Simulation summary

YTiN2 [P63/mmc, no. 194] was studied in r2SCAN meta-GGA, where its largest atomic moment equals 0.34 μB, its magnetisation equals 0.00 T, its size of the spin polarisation at Fermi level equals 0.00 % and its lead of parallel spins over the best other order equals -4 meV per magnetic atom. FeScAlCrTe6 [P-1] was studied in r²SCAN+rVV10, where its largest atomic moment equals 3.16 μB, its magnetisation equals 0.00 T, its size of the spin polarisation at Fermi level equals 0.00 % and its lead of parallel spins over the best other order equals -77 meV per magnetic atom. MnHf2TaN5 [C2/m] was studied in r2SCAN meta-GGA, where its largest atomic moment equals 3.48 μB, its magnetisation equals 0.00 T, its size of the spin polarisation at Fermi level equals 0.00 % and its lead of parallel spins over the best other order equals -86 meV per magnetic atom. LiPd7 [Fm-3m, no. 225] was studied in r2SCAN meta-GGA (remark: the magnetic order is undecided), where its largest atomic moment equals 0.25 μB, its magnetisation equals 0.16 T, its size of the spin polarisation at Fermi level equals 21 % and its lead of parallel spins over the best other order equals 2 meV per magnetic atom. Within r2SCAN meta-GGA, K3Ta2TcO8F [Cmmm, no. 65] is found to have a largest atomic moment of 1.51 μB, a magnetisation of 0.00 T and a lead of parallel spins over the best other order of -117 meV per magnetic atom. Within r²SCAN+rVV10, Mo5NiP2 [I4/mcm, no. 140] (remark: the magnetic order is undecided) is found to have a largest atomic moment of 0.33 μB, a magnetisation of 0.00 T, a size of the spin polarisation at Fermi level of 0.00 % and a lead of parallel spins over the best other order of -1 meV per magnetic atom. Within r2SCAN meta-GGA, Cu2Be2O5 [Pm, no. 6] is found to have a largest atomic moment of 0.62 μB, a magnetisation of 0.02 T and a size of the spin polarisation at Fermi level of 6 %. VPdAu [Pmmn, no. 59] was studied in r2SCAN meta-GGA, where its largest atomic moment equals 1.90 μB, its magnetisation equals 0.00 T, its size of the spin polarisation at Fermi level equals 0.00 % and its lead of parallel spins over the best other order equals -171.2 meV per magnetic atom.